Computed values

DD-r²SCAN run on GaAs, gallium monovacancy neighboring selenium substituting for arsenic, in its lowest form at each charge (remark: the spin is unsure) finished: E(0/1-) - E_VBM = 0.29 eV, pressure derivative of the (0/-1) level position above the valence-band maximum = -6 meV/GPa, d[E_C − ε(0/-1)]/dP = 120 meV/GPa
PW6B95-D3(BJ)//ωB97X-D3(BJ) run on reaction intermediate along the gas-phase insertion pathway from BCl3 and GeH2 to BCl2GeH2Cl, singlet, with both the old and the new bonds, off the path (remark: not checked against measurements) finished: H(298 K) − ΣH(free reactants, 298 K) = -80.8 kJ/mol
r²SCAN run on amorphous In-Ga oxide (In:Ga = 1:2), Ga atom (bonded to 5 O; 3.84 Å from the defect) at an O vacancy holding one H (charge +1; as H on metal; the missing O was bonded to 1 In and 3 Ga; nearest metals Ga at 1.9 Å, Ga at 1.9 Å, Ga at 2.2 Å, In at 2.3 Å and Ga at 3.4 Å) (remark: not checked against measurements; a learned potential made the glass; without the cell's charged background, about 0.2 eV higher per unit of positive charge; with the core hole its sign may differ) finished: initial-state contribution to the Ga 1s binding energy shift from the average over Ga atoms in the defect-free film = -0.23 eV, Ga 1s binding energy shift in the initial-state approximation, relative to the same atom without the defect = 0.14 eV
RPBE//r²SCAN+rVV10 run on S-covered Ru(10-10) at a coverage of 13.1 S atoms/nm², starting from the clean surface, removal of one surface atom as Ru(g), 0.92 nm² cell (remark: not checked against measurements; a rebuilt layer, which a real surface needn't reach; an upper bound; r2SCAN+rVV10's magnetism here may be an artefact) finished: energy of removal at the most favourable site found, using surface ligands where any are needed = 6.93 eV